DFT results

Crystal, Symmetry, Case, Theory, Net spin moment of the cell [μB], Largest spin moment on one atom [μB]
ZrSn3S8, #166, "P incorporated on the S sublattice (next to 3 Sn), on 1 of 16 sublattice sites", PBEsol, 1, 0.148
Cd2SeSO8, #6, "neutral vacancy on the Cd sublattice (site 2 of 2), periodic cell with 24 atoms", r²SCAN, 2, 0.424